First-principles data

Mg2SnBeSe4 [C2/m, #12] by r²SCANh → theoretical bandgap energy 0.86 eV
Ba6MgHg [I4/mmm, #139] by DFT-HSE06 → theoretical bandgap energy 0.00 eV